First-principles data

Compound, Space group, System, Functional, Remark, Result
Fr₂LaAgBr₆, Fm3̄m, "Cl_Br, 1 in every 18 substituted", DFT (r2SCAN), -, a 11.52 Å; average bond length at the dopant site (2 nearest neighbors) 2.766 Å; volumetric strain based on volume per atom -0.724 %
CsNa2H2F, Immm, "(010) surface, 4.6 Å film", DFT (r2SCAN), -, E_vac − E_CBM 0.36 eV
Ru₂CoCu, P6̄m2, -, DFT (r2SCAN), -, a 2.628 Å; c 8.401 Å; D_calc 10.73 g/cm³; mean nearest-neighbour distance 2.550 Å; closest atom–atom distance 2.523 Å
AlB2-type TaB₂, P6/mmm, -, optB88-vdW, -, N(E) within ~0.4 eV of E_F 0.321 states/eV per atom
TiPdZn₂, F4̄3m, "V_Ti (q = 0), 32 atoms/cell", DFT (r2SCAN), -, average nearest-neighbor outward relaxation at the defect site -0.341 Å; maximum displacement of a host atom from its unrelaxed position 0.726 Å
HfTi4Te10, P-3m1, "As substituting for Te (site 5 of 5), 1 in 30", r2SCAN+D3(BJ), -, ΔE_sub 0.75 eV
FeIr3, Pm-3m, "Bi substituting for Fe, 1 in 8", SevenNet-0 (machine-learned potential), -, ΔE_sub 2.64 eV
TiW7, P-4m2, "Nb substituting for Ti, 1 in 4", DFT (r2SCAN), -, ΔE_sub 0.14 eV
Fr₂MoOCl₅, I4mm, -, r2SCAN+D3(BJ)-ATM, -, magnetic moment per atom 0.11 Bohr magnetons per atom
Ge₃O₄, Pbam, -, DFT (PBEsol), -, calculated lowest direct bandgap 1.590 eV
LaBi₃, -, "thin (100)-oriented layer, thickness ≈ 9 Å, indexed as {110} in the underlying tetragonal cell", DFT (r2SCAN), -, calculated energy gap 0.00 eV
VPt3Se5Te3, P3m1, "Sb substituting for Te (site 2 of 3), 1 in 9", SevenNet-0 (machine-learned potential), doubtful: it includes the strain energy of another functional's geometry, ΔE_sub -0.17 eV
Ta2Cr2O11, R-3m, -, r2SCAN+D3(BJ), -, calculated lowest direct bandgap 2.226 eV
CaIr₂GaSi(100), P4/nmm, 8.2 Å thick film, DFT (r2SCAN), -, vacuum work function 4.15 eV
Fe₆Mn₂Co, R3̄, -, hybrid DFT (HSE06), -, N(E) within ~0.4 eV of E_F 0.383 states/eV per atom; spin polarisation of the electronic states near the Fermi level -36.19 %; maximum spin magnetic moment on a single atom 3.976 μ_B
Hf4ZnAlN2, P-6m2, "(11-20) surface, 6.4 Å film", AM05, -, vacuum work function 2.64 eV
Cs₂Li₂TiSe₄, C222, -, DFT (PBEsol), -, photon energy at which the absorption coefficient reaches 10 μm⁻¹ 2.505 eV; reflectance R at λ = 589 nm 21.96 %; refractive index at 589 nm 2.763; k at 589 nm 0.028; refractive index at 193 nm 1.871; k at 193 nm 1.471
MoReS₃Te, Pm, "2D form, 5 ML", rVV10, -, cleaving energy 0.56 J/m2
MgBeSi₂P₄, I4̄, -, SCAN, -, E_form -0.44 eV per atom
InAl₅P₂Bi₃As, P1, -, DFT (r2SCAN), -, harmonic average of the effective mass of holes over crystal directions 0.105 m_e
MgHf₄S₈, C2/m, -, hybrid DFT (HSE06), -, N(E) within ~0.4 eV of E_F 0.289 states/eV per atom
Ir3RhIn4, I4/mmm, "neutral In-on-Ir antisite (14-fold site), 32-atom cell, from the pure elements", DFT (PBEsol), -, formation enthalpy 1.62 eV
WCo₅Pt₆, Cmmm, -, PET-OMat-S (machine-learned potential), -, lowest q = 0 optical phonon frequency ν_opt (minus sign if imaginary) 77.35 cm⁻¹
Ba₂InO₄(001), I4/mmm, 13.1 Å thick film, DFT (r2SCAN), -, mean nearest-neighbour distance 2.288 Å; vertical distance between the film's topmost and bottommost nuclei 10.92 Å; closest atom–atom distance 2.114 Å